Simulation summary

With r2SCAN+rVV10, we obtain for the reaction Si-Si + NH3 → Si-NH2 + H-Si of one molecule with one Si-Si bond in amorphous SiC:H dielectric whose H atomic fraction is 42% (represented by Si40C44H60) (at one 2.47 Å bond picked for a low transition state, with the attacked Si bonded to 3 C and 1 Si, and the leaving Si to 3 C and 1 Si at angles of 101°, 110° and 119° to the bond, at the transition state) (remark: the glass is a bond-switching model) an imaginary wavenumber ν̃‡ with the spectator glass atoms fixed of 212 cm^-1, an interatomic distance between the attacked and leaving silicon atoms of 3.28 Å, a distance of the molecule's nitrogen atom from the attacked silicon atom of 1.85 Å, a N(molecule)–H(transferred) distance of 1.08 Å and a separation between the departing silicon and the hydrogen being transferred of 2.07 Å. With r2SCAN+rVV10, we obtain for the reaction Si-N + HF → Si-F + H-N of one molecule with one Si-N bond in hydrogenated amorphous silicon carbonitride (SiCN:H) with 39% H (modelled as Si36N22C28H54) (at one 1.77 Å bond picked as typical, with the attacked Si bonded to 1 N and 3 C, and the leaving N to 3 Si at angles of 113° and 119° to the bond, at the transition state) (remark: the glass is a bond-switching model; the highest of 2 saddles) an imaginary wavenumber ν̃‡ with the spectator glass atoms fixed of 224 cm^-1, a Si–N distance (attacked atom to leaving atom) of 1.94 Å, a distance of the molecule's fluorine atom from the attacked silicon atom of 2.21 Å, a F(molecule)–H(transferred) distance of 1.50 Å and a separation between the departing nitrogen and the hydrogen being transferred of 1.08 Å. With r2SCAN+rVV10, we obtain for the reaction P=O + HF → P(F)-OH of one molecule with one P=O bond in BPSG (Si28B6P4O75 model, Si:B:P = 14:3:2) (at one 1.45 Å bond picked as typical, with the attacked P bonded to O at 1.45, O at 1.57, O at 1.57 and O at 1.58 Å, and the double bond's O to P at 1.45 Å, the 1st of 2 such, at the transition state) (remark: the glass is a bond-switching model) an imaginary wavenumber ν̃‡ with the spectator glass atoms fixed of 373 cm^-1, a distance from the attacked P to the double bond's O of 1.54 Å, a distance of the molecule's fluorine atom from the attacked phosphorus atom of 2.18 Å, a F(molecule)–H(transferred) distance of 1.43 Å and a distance from the double bond's O to the transferred H of 1.05 Å. Calculations on the reaction Si-O + H2O → Si-OH + H-O of one molecule with one Si-O bond in densified a-SiO2 (at the top of the barrier, for one 1.62 Å bond picked for a low TS, first shell of attacked Si: 4 O, of leaving O: 2 Si, angle at that O: 138°) with r2SCAN+rVV10 (remark: the glass is a bond-switching model) yield an imaginary wavenumber ν̃‡ with the spectator glass atoms fixed of 954 cm^-1, a Si–O distance (attacked atom to leaving atom) of 1.92 Å, a distance of the molecule's oxygen atom from the attacked silicon atom of 1.73 Å, an O(molecule)–H(transferred) distance of 1.15 Å and a separation between the departing oxygen and the hydrogen being transferred of 1.28 Å.